compound	symmetry	case	theory	result
Cu2SiTe3	Cmc21	temperature: 900, bands: hse06, carriers: holes, doping: 19	AMSET without the carriers' screening of phonons (r2SCAN's bands fitted to HSE06's, with spin-orbit coupling)	AMSET-calculated hole mobility μ_h at 900 K 85 cm2/V·s; hole mobility μ_h at 900 K along the second-highest-mobility axis (AMSET) 94 cm2/V·s; relative contribution of polar optical phonons to hole scattering in the pure crystal at 900 K 85 %; 1/τ_POP (holes, pure crystal, 900 K) 28.7 per ps; μ_p from AMSET at 900 K and 10¹⁹ holes/cm³ 61 cm2/V·s; AMSET-predicted p-type electrical conductivity at a carrier density of 10¹⁹ cm⁻³ and T = 900 K 99 S/cm
NaCaLa6Al12Th8Si12O20	R-3m	-	DFT-r2SCAN	ρ_calc 5.70 g/cm^3; decomposition energy ΔE_d (compound minus competing phases) 60 meV/atom; cohesive energy 6.09 eV/atom; Fermi-level density of states 0.05 per eV per atom